First-principles data

At the r²SCAN+rVV10 level, a Cl atom (bonded to 3 Cu of the surface; one of 2 alike) of reacted Cl2 (split into 2 × Cl (on Cu)) on bare Cu(111) (coverage 1.14 per nm²) (remark: other products may be lower) shows a shortest bond length Cl-Cu (to the surface) of 2.35 Å, a longest bond length Cl-Cu (to the surface) of 2.37 Å and a height above the adsorbate-free surface's top heavy atom of 1.9 Å.